DFT results

crystal  system  functional  remark  result
amorphous In-Ga oxide (In:Ga = 3:1)  In atom (bonded to 4 O and 1 H; to 5 O without the defect; 1.86 Å from the defect) at interstitial H (charge -1; as H on metal; nearest metals In at 1.8 Å, In at 1.9 Å, Ga at 3.1 Å, In at 3.2 Å and In at 3.4 Å)  LAK on r2SCAN geometries  such values missed their lab check, which had only other elements; a learned potential made the glass; usually not the lowest form at this charge; includes a lasting rearrangement of the glass  ¹¹⁵In NMR quadrupolar coupling parameter C_Q -151 MHz
amorphous indium gallium zinc oxide with an atomic ratio of In:Ga:Zn = 3:1:2  In atom (bonded to 4 O and 1 H; to 4 O without the defect; 1.98 Å from the defect) at interstitial H (charge -1; as H on metal; nearest metals Zn at 1.7 Å, In at 2.0 Å, Ga at 2.9 Å, Zn at 2.9 Å and Zn at 3.2 Å)  LAK on r2SCAN geometries  such values missed their lab check, which had only other elements; a learned potential made the glass; usually not the lowest form at this charge  ¹¹⁵In NMR quadrupolar coupling parameter C_Q -201 MHz
amorphous InGaZnO4 generated with a cooling rate of 3 K/ps  In atom (bonded to 6 O; to 5 O without the defect; 3.51 Å from the defect) at an O vacancy (charge +2; the missing O was bonded to 2 In, 1 Ga and 1 Zn; nearest metals In at 2.0 Å, Zn at 2.1 Å, Ga at 2.3 Å, In at 2.8 Å and In at 2.8 Å)  LAK on r2SCAN geometries  such values missed their lab check, which had only other elements; a learned potential made the glass; includes a lasting rearrangement of the glass  ¹¹⁵In NMR quadrupolar coupling parameter C_Q 227 MHz
amorphous indium gallium zinc oxide with an atomic ratio of In:Ga:Zn = 3:1:1  In atom (bonded to 5 O; 3.99 Å from the defect) at interstitial H (charge -1; as a hydroxyl; nearest metals Zn at 2.5 Å, Ga at 2.5 Å, Zn at 2.5 Å, In at 2.6 Å and In at 2.8 Å)  LAK on r2SCAN geometries  such values missed their lab check, which had only other elements; a learned potential made the glass; it may ionize in a larger cell; metals trap two of the electrons, and in HSE06 such forms are almost never as stable as charge +1; includes a lasting rearrangement of the glass  ¹¹⁵In NMR quadrupolar coupling parameter C_Q 207 MHz
amorphous indium gallium zinc oxide with an atomic ratio of In:Ga:Zn = 2:1:1  In atom (bonded to 5 O; 3.26 Å from the defect) at interstitial H (charge -1; as H on metal; nearest metals Ga at 1.6 Å, Zn at 2.4 Å, In at 2.7 Å, In at 3.3 Å and In at 3.3 Å)  HSE06 on r2SCAN geometries  such values missed their lab check, which had only other elements; a learned potential made the glass; usually not the lowest form at this charge  ¹¹⁵In NMR quadrupolar coupling parameter C_Q 216 MHz
amorphous indium gallium zinc oxide with an atomic ratio of In:Ga:Zn = 3:2:1  In atom (bonded to 5 O; 3.75 Å from the defect) at interstitial H (charge -1; as a hydroxyl; nearest metals In at 2.6 Å, In at 2.7 Å, In at 2.9 Å, In at 2.9 Å and Ga at 3.2 Å)  HSE06 on r2SCAN geometries  such values missed their lab check, which had only other elements; a learned potential made the glass; it may ionize in a larger cell; metals trap two of the electrons, and in HSE06 such forms are almost never as stable as charge +1  ¹¹⁵In NMR quadrupolar coupling parameter C_Q -363 MHz
amorphous indium gallium zinc oxide with an atomic ratio of In:Ga:Zn = 4:2:3  In atom (bonded to 5 O; 2.98 Å from the defect) at interstitial H (charge +1; as a hydroxyl; nearest metals In at 2.6 Å, In at 2.6 Å, In at 2.7 Å, Ga at 2.8 Å and In at 3.0 Å)  LAK on r2SCAN geometries  such values missed their lab check, which had only other elements; a learned potential made the glass  ¹¹⁵In NMR quadrupolar coupling parameter C_Q 144 MHz
amorphous indium gallium zinc oxide with an atomic ratio of In:Ga:Zn = 1:3:2  In atom (with a share of the trapped electrons; neighbours O at 2.14, 2.20 and 2.23 Å; nearest metal Ga at 2.60 Å; 2.33 Å from the defect) at an O vacancy holding one H (charge -1; as H on metal; the missing O was bonded to 1 In, 1 Ga and 1 Zn; nearest metals Zn at 1.8 Å, In at 2.3 Å, Ga at 2.8 Å, Zn at 3.2 Å and Ga at 3.5 Å)  HSE06 on r2SCAN geometries  such values missed their lab check, which had only other elements; a learned potential made the glass; metals trap two of the electrons, and in HSE06 such forms are almost never as stable as charge +1; includes a lasting rearrangement of the glass  ¹¹⁵In NMR quadrupolar coupling parameter C_Q -499 MHz; η_Q 0.04
amorphous In-Zn mixed oxide with a molar In-to-Zn ratio of 5:1  In atom (bonded to 4 O; to 6 O without the defect; 2.73 Å from the defect) at an O vacancy (charge +2; the missing O was bonded to 3 In and 1 Zn; nearest metals Zn at 2.5 Å, In at 2.6 Å, In at 2.7 Å, In at 2.7 Å and In at 3.0 Å)  HSE06 on r2SCAN geometries  such values missed their lab check, which had only other elements; a learned potential made the glass; the sign means little, as η is near 1  ¹¹⁵In NMR quadrupolar coupling parameter C_Q 339 MHz
amorphous indium gallium zinc oxide with an atomic ratio of In:Ga:Zn = 5:1:6  In atom (bonded to 5 O and 1 H; to 5 O without the defect; 2.02 Å from the defect) at an O vacancy holding two H (charge 0; as two H on metals; the missing O was bonded to 3 In; nearest metals In at 2.0 Å, In at 2.4 Å, In at 2.5 Å, In at 2.6 Å and In at 3.1 Å)  r2SCAN  such values missed their lab check, which had only other elements; a learned potential made the glass; includes a lasting rearrangement of the glass  ¹¹⁵In NMR quadrupolar coupling parameter C_Q -110 MHz; η_Q 0.40
amorphous In-Zn mixed oxide with a molar In-to-Zn ratio of 2:1  In atom (neighbours O at 2.05, 2.15, 2.17 and 2.24 Å; H at 1.92 Å; nearest metal In at 3.11 Å; 1.92 Å from the defect) at an O vacancy holding one H (charge -1; as H on metal; the missing O was bonded to 3 In; nearest metals In at 2.0 Å, In at 2.0 Å, In at 2.2 Å, In at 3.3 Å and In at 3.8 Å)  HSE06 on r2SCAN geometries  such values missed their lab check, which had only other elements; a learned potential made the glass; the structure isn't a minimum in HSE06; it may ionize in a larger cell; metals trap two of the electrons, and in HSE06 such forms are almost never as stable as charge +1; includes a lasting rearrangement of the glass  ¹¹⁵In NMR quadrupolar coupling parameter C_Q -193 MHz; η_Q 0.82
amorphous indium gallium zinc oxide with an atomic ratio of In:Ga:Zn = 5:1:3  In atom (bonded to 6 O at 2.13 to 2.27 Å) (the higher in coupling of 2 such), non-defective cell, melt-quench realization 2  r2SCAN with semicore states  such values missed their lab check, which had only other elements; a learned potential made the glass  ¹¹⁵In NMR quadrupolar coupling parameter C_Q 140 MHz
amorphous indium gallium zinc oxide with an atomic ratio of In:Ga:Zn = 10:1:1  In atom (neighbours O at 2.04, 2.07, 2.13 and 2.53 Å; H at 1.84 Å; nearest metal In at 3.22 Å; 1.84 Å from the defect) at an O vacancy holding one H (charge +1; as H on metal; the missing O was bonded to 3 In and 1 Zn; nearest metals In at 2.1 Å, In at 2.2 Å, Zn at 2.4 Å, In at 2.8 Å and In at 3.4 Å)  HSE06 on r2SCAN geometries  such values missed their lab check, which had only other elements; a learned potential made the glass; the sign means little, as η is near 1  ¹¹⁵In NMR quadrupolar coupling parameter C_Q -192 MHz; η_Q 0.96
amorphous indium gallium zinc oxide with an atomic ratio of In:Ga:Zn = 4:1:1  In atom (neighbours O at 2.13, 2.13, 2.18, 2.21 and 2.23 Å; H at 1.86 Å; nearest metal Ga at 3.13 Å; 1.86 Å from the defect) at an O vacancy holding one H (charge -1; as H on metal; the missing O was bonded to 3 In and 1 Ga; nearest metals In at 1.6 Å, In at 1.7 Å, In at 2.5 Å, In at 3.3 Å and In at 3.4 Å)  HSE06 on r2SCAN geometries  such values missed their lab check, which had only other elements; a learned potential made the glass; it may ionize in a larger cell; metals trap two of the electrons, and in HSE06 such forms are almost never as stable as charge +1; the sign means little, as η is near 1  ¹¹⁵In NMR quadrupolar coupling parameter C_Q -117 MHz; η_Q 0.96
amorphous indium gallium zinc oxide with an atomic ratio of In:Ga:Zn = 1:4:1  In atom (bonded to 6 O; 3.79 Å from the defect) at interstitial H (charge -1; as H on metal; nearest metals In at 1.9 Å, In at 2.0 Å, Zn at 2.8 Å, In at 2.9 Å and Ga at 3.2 Å)  LAK on r2SCAN geometries  such values missed their lab check, which had only other elements; a learned potential made the glass; usually not the lowest form at this charge  ¹¹⁵In NMR quadrupolar coupling parameter C_Q -179 MHz
amorphous In-Zn mixed oxide with a molar In-to-Zn ratio of 1:1  In atom (bonded to 5 O; 2.62 Å from the defect) at interstitial H (charge +1; as a hydroxyl; nearest metals Zn at 2.4 Å, In at 2.5 Å, Zn at 2.6 Å, In at 2.6 Å and In at 2.7 Å)  HSE06 on r2SCAN geometries  such values missed their lab check, which had only other elements; a learned potential made the glass  ¹¹⁵In NMR quadrupolar coupling parameter C_Q 280 MHz
amorphous indium gallium zinc oxide with an atomic ratio of In:Ga:Zn = 1:1:2  In atom (bonded to 6 O at 2.13 to 2.37 Å), non-defective cell, melt-quench realization 3  HSE06 on r2SCAN geometries  such values missed their lab check, which had only other elements; a learned potential made the glass  ¹¹⁵In NMR quadrupolar coupling parameter C_Q -129 MHz
amorphous In-Ga mixed oxide with a molar In-to-Ga ratio of 1:1  In atom (bonded to 6 O at 2.10 to 2.55 Å), non-defective cell, melt-quench realization 4  HSE06 on r2SCAN geometries  such values missed their lab check, which had only other elements; a learned potential made the glass; the sign means little, as η is near 1  ¹¹⁵In NMR quadrupolar coupling parameter C_Q 149 MHz
amorphous form of In2O3  In atom (bonded to 5 O and 1 H; to 4 O without the defect; 2.04 Å from the defect) at interstitial H (charge -1; as H on metal; nearest metals In at 1.9 Å, In at 2.0 Å, In at 2.9 Å, In at 3.1 Å and In at 3.1 Å)  HSE06 on r2SCAN geometries  such values missed their lab check, which had only other elements; a learned potential made the glass; usually not the lowest form at this charge  ¹¹⁵In NMR quadrupolar coupling parameter C_Q -290 MHz
amorphous In-Zn mixed oxide with a molar In-to-Zn ratio of 1:3  In atom (bonded to 6 O at 2.19 to 2.30 Å), non-defective cell, melt-quench realization 4  HSE06 on r2SCAN geometries  such values missed their lab check, which had only other elements; a learned potential made the glass  ¹¹⁵In NMR quadrupolar coupling parameter C_Q 138 MHz